Computed values

Formula	Space group	System	Theory	Remark	Result	expt.
tetragonal ScFePd2 (100)	I4/mmm, no. 139	-	r2SCAN	-	work function 4.01 eV	-
cubic MnAs2	Pa-3, no. 205	elements: metals	r2SCAN	-	lowest energy change on exchanging the positions of two dissimilar atoms 1.64 eV	-
Ba2ZrWO6	Fm-3m	-	r2SCAN	-	density 7.62 g/cc; decomposition energy ΔE_d (compound minus competing phases) 80 meV per atom; crystal binding energy relative to isolated atoms 6.56 eV/atom; density of states at the Fermi energy 0.23 per eV per atom	-
monoclinic Ti2W7N10	Pm, no. 6	-	r2SCAN	-	bulk elastic modulus 342 GPa	-
trigonal Li2Ba2AgAsTe2	P3m1, no. 156	-	r²SCAN+rVV10	-	density 5.13 g/cc; decomposition energy ΔE_d (compound minus competing phases) 64 meV per atom; crystal binding energy relative to isolated atoms 3.64 eV/atom	-
monoclinic As2OS2 (010)	P21/c, no. 14	against: water	HSE06, as a correction to r²SCAN+rVV10	-	IP (HSE06) 6.41 eV; depth of the HSE06 conduction band minimum below the vacuum level 3.16 eV	-
orthorhombic InGaTeSe	Pnma, no. 62	-	HSE06	-	computed smallest valence-to-conduction band separation at the same k-point 1.49 eV; computed E_gap with SO coupling 1.41 eV	-
trigonal Sr3NiNb2O9	P-3c1, no. 165	-	r2SCAN	-	computed band gap 2.71 eV	-
tetragonal NiPdPt2	P4/mmm, no. 123	H_i defect	r2SCAN	-	E_b of one added H atom -0.20 eV; volume change on inserting one H atom 2.6 Å³; net cell magnetic moment change ΔM for one added H atom -0.22 μB; decrease in total magnetic moment on adding one H atom 0.22 μB	-
orthorhombic FeGaB	Cmcm, no. 63	-	r2SCAN	-	bulk elastic modulus 156 GPa	-
orthorhombic MgSi2B12	Pnma, no. 62	-	r2SCAN	-	bulk elastic modulus 173 GPa	-
triclinic ScTi9N9	P-1, no. 2	-	r2SCAN	-	shear modulus G 171 GPa; Young's modulus E 420 GPa	-
hexagonal Zr3Mo2N6	P-6m2, no. 187	-	r2SCAN	-	shear modulus G 132 GPa; Young's modulus E 343 GPa	-
WO2	Pbcn	-	r²SCAN+U	-	heat of formation -1.94 eV/atom	WO2 (P21/c): formation enthalpy = -589.5 kJ/mol, or -2.037 eV/atom (298.15 K)
triclinic (H3O)PbFe5(HSO4)6(SO4)6	P1, no. 1	-	r²SCAN+U+rVV10	-	density 3.05 g/cc; decomposition energy ΔE_d (compound minus competing phases) 12 meV per atom	-
BiSbSe2S2	Cmc21	-	r²SCAN+rVV10	-	density 5.86 g/cc; decomposition energy ΔE_d (compound minus competing phases) 15 meV per atom; crystal binding energy relative to isolated atoms 3.10 eV/atom	-
trigonal CsPd14AgBS2	P3, no. 143	-	r2SCAN	-	volume 18.1 Å³/atom	-
monoclinic ZrAsP	C2/m, no. 12	-	r2SCAN	-	volume 19.1 Å³/atom	-
Ba3Sc2O6	R-3c	-	HSE06	-	computed smallest valence-to-conduction band separation at the same k-point 4.80 eV; computed E_gap with SO coupling 4.79 eV	-
tetragonal MgTa4C5 (001)	I4/m, no. 87	-	r2SCAN	-	surface energy γ 1.55 J m⁻²	-
AgMg7Hg23BS32	Cm	-	HSEsol	-	net spin moment 0.00 Bohr magnetons per atom	-
triclinic Ag7ZnGa7MoTe4S12	P1, no. 1	-	r2SCAN	-	shear modulus G 19 GPa; Young's modulus E 52 GPa	-
zinc-blende BeS	F-43m, no. 216	-	HSE06+D3	-	computed band gap 3.98 eV	band gap = 5.5 eV
cubic Rb3TaTe4	I-43m, no. 217	-	r²SCAN+rVV10	-	volume 41.6 Å³/atom	-
RbScO2	P212121	-	r2SCAN	-	bulk elastic modulus 46 GPa	-
rhombohedral WBS3	R3m, no. 160	-	HSE06+D3	-	heat of formation -0.73 eV/atom	-
monoclinic TiAl	C2/m, no. 12	-	r2SCAN	the magnetic order is undecided	net spin moment 0.00 Bohr magnetons per atom	-
trigonal SrLu2Ga2OS6	P312, no. 149	-	a fit to the RPA's screening (on r²SCAN's bands)	-	inverse screening length 1.25 Å⁻¹	-
Ag8PbMg16CdGa6S32	P222	(101) surface	r2SCAN	may be polar	surface energy γ 0.60 J m⁻²	-
BaLu2Te4	Pnma	start: r²SCAN	G₀W₀@r²SCAN	-	min. E_g^dir (G0W0, r2SCAN start) 1.80 eV; offset of the smallest direct gap above the band gap in G0W0 starting from r2SCAN 0.00 eV	-
monoclinic GeSiS3 (100)	P21/c, no. 14	-	r2SCAN	-	surface energy γ 0.03 J m⁻²	-
orthorhombic Hf2PtN (001)	Cmcm, no. 63	-	r2SCAN	-	work function 3.86 eV	-